We ran rev-vdW-DF2 on MoO₂Cl₂/Mo(110), clean surface (coverage 0.89 × 10¹⁴ cm⁻², molecular state) (remark: partly dissociated, with a bond stretched by over 18%; at best metastable, as a reacted form is lower in r2SCAN+rVV10) and found that its shortest Mo(ads)–Mo(surf) bond is 2.40 Å.